| formula | space group | case | functional | remark | result |
|---|---|---|---|---|---|
| MoCl5(a) → MoCl4(a) + Cl(a) on Si-terminated Mo3Si(110) predosed to a coverage of 5.2 I atoms/nm² | - | surface cell area 1.35 nm² | rev-vdW-DF2 | this method missed its lab check on clean surfaces' barriers; it binds differently on the clean surface | TS energy shift, covered minus clean surface, gas-referenced 2.22 eV |
| amorphous Al2O3 with 7.2 OH per nm² | - | reaction O-H* + Ru(EtCp)2 → O-Ru(EtCp)* + EtCpH (Ru(EtCp)2 = bis(ethylcyclopentadienyl)ruthenium), 1.11 nm² cell | r2SCAN+rVV10 | one patch of a glass that a learned potential made; the slab has a lower form | dTS(H–C) of the bond formed in the reaction 1.12 Å; dTS(Ru–O) of the bond formed in the reaction 3.01 Å; O–H separation at the saddle point for the bond that breaks 1.93 Å; smallest of the 5 scissile ruthenium–carbon bond distances at the transition state 2.19 Å; longest ruthenium–carbon distance in the transition state among the 5 such bonds broken in the reaction 2.43 Å; lower bound on the imaginary frequency of the transition state 122 1/cm |
| hydroxyl-covered monoclinic HfO2(-111) with OH densities of 2.3 nm⁻² (terminal) and 2.3 nm⁻² (bridging) | - | surface Hf atom (bonded to 6 O, and to N of the adsorbate; 1.8 Å below the adsorbate-free surface's top heavy atom; one of 2 alike) beside reacted Hf(NMe2)4 (split into C6H18HfN3 (on Hf and O) and C2H7N (with H from the slab, with no bond to the surface)), surface coverage 0.76 nm⁻² | r2SCAN+rVV10 | other products may be lower | shortest Hf–O bond length 2.09 Å; distance from Hf to its farthest bonded O neighbor 2.27 Å; bond length between surface Hf and adsorbate N 2.35 Å |
| GaInO4Zn | #10 | Ga-site Pt, ordered-cation model, N↑ − N↓ equivalent to 1 μB at q = 0 and 0 μB at q = -1 | DFT-r2SCAN | such barriers missed their lab check, and real ones can be far lower | classical electron-capture energy barrier from the crossing of the configuration-coordinate curves, initial charge 0 0.18 eV; Eb (Marcus), electron capture, q = 0 0.17 eV; nonradiative hole capture barrier in the Marcus approximation, charge state -1 before capture 0.09 eV |
| P at the Σ9 (221)[1-10] symmetric tilt grain boundary in fcc Cu | - | substituting for Cu, 1.3 solute atoms per nm² | DFT-r2SCAN | - | shortest phosphorus-copper distance 2.30 Å; net Bader charge of the P solute atom -0.61 e; dilation normal to the GB plane relative to the clean GB -0.02 Å |
| (0001) surface of graphite | - | one impact of a neutral 5 eV Ar atom, polar angle of incidence 45°, impact parameters of 1.42 Å and 0.43 Å with respect to two first-layer C atoms, surface temperature 0 K, evaluated when the force on the projectile peaks | PBEsol on r2SCAN geometries | not checked against measurements; one trajectory, not a mean | P.E. w.r.t. the resting slab and a non-interacting projectile 1.59 eV |
| missing oxygen atom in amorphous Ga-Zn oxide with an Ga-to-Zn atomic ratio of 1:1 | - | structure 8, 162 atoms per cell, EF = EC, μ = ½E(O2) | DFT-HSE06 | a learned potential made the glass; not checked against measurements | E_form,min + E_mig (long-range), charge +2 4.99 eV |
| *SiH4 → *SiH3 + *H on (CH3)3CN*-precovered Mo(110), 2.9 (CH3)3CN* nm⁻² | - | surface cell area 1.75 nm² | harmonic transition-state theory on rev-vdW-DF2 | this method missed its lab check on clean surfaces' barriers | log10 of the reactive sticking probability at 300 °C, assuming no blocking by the layer 0.0 |
| amorphous Si3N4 film surface with NH2 and NH site densities of 4.3 and 4.3 nm⁻², respectively | - | reaction N-H* + MoO2Cl2 → N-MoO2Cl* + HCl at a full inhibitor layer of pivalic acid (bound by tBuCOOH + NH2* → C5H9O2* + NH3; 3.4 per nm²), less one molecule per cell,, 1.16 nm² supercell | r2SCAN+rVV10 | not checked against measurements; its edge-sharing tetrahedra may be unusually reactive; one patch of a glass that a learned potential made; the slab has a lower form | transition-state level, with the zero of energy at the separated reactants 0.36 eV; activation energy from the adsorbed state 1.40 eV; reaction energy with the products still adsorbed, referenced to the separated reactants 0.16 eV; overall reaction energy, separated reactants to separated products 0.19 eV |
| gas-phase reaction Ba(acnac)2 → Ba(acnac) + acnac | - | acnac: 4-methylamino-3-penten-2-onato | a collision-limit estimate on ωB97M(2)//PBE0-D3(BJ) | not checked against measurements | log10 of the upper-bound first-order rate constant (s⁻¹) in the high-pressure limit at 200 °C -26.1; log10 of the upper-bound first-order rate constant (s⁻¹) in the high-pressure limit at 300 °C -18.0; log10 of the upper-bound first-order rate constant (s⁻¹) in the high-pressure limit at 400 °C -12.3 |
| [Co(CHO2)(H2O)5]⁺ dissolved in water | - | octahedral, quartet, ligand bound by 1 carboxyl O; ligand, in any protonation state: formate | B3LYP-D4/C-PCM with no outer waters | - | Co–O_carboxyl bond distance 2.074 Å; shortest Co–O(water) distance 2.120 Å; largest Co–Ow bond distance 2.145 Å |
| gas-phase reaction BF(OH)2 → B(OH)2 + F | - | - | CCSD(T)//PBE0-D3(BJ) | not checked against measurements | DH_298 (bond dissociation enthalpy) 701.6 kJ mol⁻¹ |
| amorphous indium-zinc oxide (1:2 In:Zn) | - | O atom (of a hydroxyl; neighbours Zn at 1.95 Å (which has 4 O), Zn at 1.99 Å (4 O), Zn at 2.04 Å (4 O); H at 1.030 Å; 1.03 Å from the defect) at interstitial H (charge +1; as a hydroxyl; nearest metals Zn at 2.4 Å, Zn at 2.6 Å, Zn at 2.6 Å, Zn at 2.6 Å and Zn at 2.7 Å) | HSE06 ΔSCF on r2SCAN geometries | a learned potential made the glass; the structure isn't a minimum in HSE06; without the cell's charged background, about 0.2 eV higher per unit of positive charge | O 1s core-level binding energy shift relative to the O average in the defect-free film 1.35 eV |
| Be-substituted InAs (F-43m, In-site dopant fraction 6.25%, dopant concentration 1.1×10²¹ cm⁻³) | - | ordered doping with neutral centers, lattice parameters constrained to undoped r2SCAN+rVV10 values, excluding spin-orbit coupling | HSE06 on r2SCAN geometries | this method missed its lab check | ΔEBM (pristine host, rigid-band model, equal hole density) 0.592 eV; optical mass m_opt of the pristine host in the rigid-band approximation (RBA) at equivalent hole doping 0.477 mₑ; bare plasma frequency ωp of the pristine host under rigid-band p-type doping to the same carrier density 1.79 eV |
| one W atom coadsorbed with 0.25 monolayer of S on Ru(0001) | - | - | DFT-PBEsol | not checked against measurements; the added element's arrangement is assumed | adatom migration barrier for hopping in the most favorable direction 0.966 eV |
| polar orthorhombic (Pca21) Hf0.5Zr0.5O2 with Ba on 9.38% of the cation sites and compensating vacancies on 4.69% of the O sites | - | cell and ions relaxed to zero stress, single Zr15Hf14Ba3O61 SQS cell | r2SCAN+rVV10 | not checked against measurements; a more distorted form of the stress-free polar phase is lower | orientationally averaged ε∞ 4.79 |